the transition state of the gas-phase ligand exchange Ir(Me-amd)(CO)2 + Si2H6 → IrH(CO)2 + CH3NC(CH3)N(CH3)SiH2SiH3, singlet path, step 1 of 2; Me-amd: N,N'-dimethylacetamidinate
functional: ωB97X-D3(BJ)
Si-N distance (bond that the reaction forms): 3.02 Å
Si-N Mayer bond order (bond that the reaction forms): 0.00